Calculated properties

compound  case  theory  length of the breaking C-H bond in the transition state [Å]  imaginary frequency of the transition state (magnitude, rigid slab) [cm^-1]  Q_ads^TS (Bader, net) [e]  ZPE correction to E_a,fwd [eV]
reaction Rh(acac)(cod)* → Rh(CH3C(O)CHC(CH2)O)(cod)* + H* on Rh(100)  acac: acetylacetonate, cod: 1,5-cyclooctadiene  rev-vdW-DF2  1.48  636  -0.50  -0.18